{"formula": "Ga2MgO4", "sg": "Pnma, No. 62", "case": "+1.12% shear strain between [100] and [010]", "xc": "DFT-PBEsol", "strain energy per atom [meV atom⁻¹]": 0.208, "σ_shear [GPa]": 0.622}
{"formula": "Mg5Co6Al", "sg": "Immm", "xc": "MACE-MPA-0 (machine-learned potential)", "remark": "without LO-TO splitting", "highest Γ-point phonon frequency [cm-1]": 315}
{"formula": "γ-MnS", "sg": "P63mc", "observed": "ordered moment 5 μB (wurtzite, for Mn)", "xc": "BLYP", "remark": "not the ground state", "maximum spin magnetic moment on a single atom [μ_B]": 4.262}
{"formula": "LaInSe2", "sg": "R3m", "xc": "DFT-PBEsol", "directional harmonic mean hole mass ⟨1/m_h*⟩⁻¹ [m0]": 0.286}
{"formula": "Ba2CaRuO6", "sg": "I4/m", "xc": "mBEEF", "remark": "not the ground state; doubtful: it includes the strain energy of another functional's geometry", "formation energy [eV atom⁻¹]": -2.4}
{"formula": "AlNaS2", "sg": "P-3m1, No. 164", "xc": "DFT-PBEsol", "bulk modulus B_0 [GPa]": 63}
{"formula": "Fe2B3", "sg": "Cmcm", "xc": "DFT-PBEsol", "frequency of the lowest Γ-point optical mode (negative values denote imaginary frequencies) [cm-1]": 120.9}
{"formula": "CsCl-type CoSi", "sg": "Pm-3m, No. 221", "case": "spins alternating (001) planes", "observed": "CoSi (cubic, P213): density 6.65 g/cm³", "xc": "DFT-PBEsol", "ρ_calc [g/cc]": 6.888, "mean nearest-neighbour distance [Å]": 2.407}
{"formula": "IrSr3", "sg": "P6322, No. 182", "xc": "DFT-HSE06", "frequency of the lowest Γ-point optical mode (negative values denote imaginary frequencies) [cm-1]": 54.02}
{"formula": "CdPb4SSe4", "sg": "I4/m, No. 87", "xc": "PET-MAD-S 1.6 (machine-learned potential)", "formation energy [eV atom⁻¹]": -0.7}
{"formula": "Hf3Se9TeTi2", "sg": "P3m1, No. 156", "case": "-1.5% uniaxial strain along [11-20]", "xc": "r²SCAN+D3(BJ)", "mean ε_trans [%]": 0.290}
{"formula": "C3Ga2Hf5", "sg": "R-3m, No. 166", "xc": "DFT-r2SCAN", "DOS within ~0.2 eV of E_F [states/eV per atom]": 0.244}